Calculated properties

- a shorted capacitor of polar (Pca21) Hf0.5Zr0.5O2 (001) between Zr-ended ZrB2(0001) electrodes, 8 cation planes thick, ordered alloy, AlB2-type ZrB2 strained to fit the film, abrupt single-domain model, polarization counted from cubic fluorite, polarized from bottom to top, with one O moved from the film's outermost layer into the electrode at the bottom interface, one per 79 Å², neutral cell: r²SCAN+rVV10 (remark: not checked against measurements; the film became distorted at an interface) number of electrons accepted from the defect by the atoms of the bottom electrode itself, from Bader charge analysis -0.72, defect-induced change in total Bader electron population of the top electrode's host atoms -0.01, Bader charge of the displaced O -1.50 e, moved O depth into the electrode from its first metal plane 2.96 Å